| compound | system | method | remark | result |
|---|---|---|---|---|
| (101̄4) CoCl₂ surface | ligand transfer Cl* + Zn(C2H5)2 → C2H5* + ZnCl(C2H5), which hands C2H5 to a top Co atom (originally bonded to 5 Cl), surface unit cell of 1.49 nm² | HSE06-D3(BJ)//r2SCAN+rVV10 | r2SCAN+rVV10 missed its lab check on barriers; a lower path may exist; a spin crossing wasn't calculated | barrier height measured from the adsorbed state 0.79 eV; ΔE_TS (relative to the separated reactants) 0.01 eV |
| amorphous SiO2 with 4.1 F per nm² | etch step (*O)2SiF2 + F(g) → (*O)SiF3 + *O• (F• breaking the Si-O back bond, from the Si side), at a site where one Si atom starts bonded to F at 1.56, F at 1.58, O at 1.60, O at 1.61 Å, 1.45 nm² cell | HSE06-D3(BJ)//r2SCAN+rVV10 with a ωB97M-V cluster correction | r2SCAN+rVV10 missed its lab check on barriers; one patch of a glass that a learned potential made; one site of one small amorphous model; semilocal DFT tends to lower or remove radicals' barriers; the saddle covers only a later part of the step; the surface is metastable, as it has a lower form | barrier height measured from the initial state of the reaction path -0.06 eV; ΔE_TS (relative to the separated reactants) -0.01 eV; overall energy barrier (largest energy rise from any state to any later state) 0.08 eV |
| bare rutile-phase TiO₂(110) slab | etch step *OH + *OH → *O + H2O(g) (H2O forming from OH and a neighbouring OH; once the site has reacted with 2 HBr), surface unit cell of 1.15 nm² | HSE06-D3(BJ)//r2SCAN+rVV10 | not checked against measurements; sensitive to the slab's thickness; the initial surface may have a lower form | activation barrier 1.57 eV; backward barrier from the adsorbed product state 0.99 eV |
| amorphous InGaZnO₄ with 6.9×10¹⁴ OH/cm² | reaction O-Ti(OiPr)3* + H2O → O-Ti(OH)(OiPr)2* + iPrOH (co-reactant's ligand exchange; following O-H* + Ti(OiPr)4 → O-Ti(OiPr)3* + iPrOH; the grafted Ti is bonded to one O and one OH of the surface), surface cell area 1.16 nm² | rev-vdW-DF2//r2SCAN+rVV10 | r2SCAN+rVV10 missed its lab check on barriers; one patch of a glass that a learned potential made | ΔE‡ (from the adsorbed state) 0.93 eV; energy of the transition state above the separated reactants -0.04 eV; backward barrier from the adsorbed products 0.42 eV; max(E_j − E_i) over all states i and later states j of the reaction path, including the desorbed state 1.04 eV |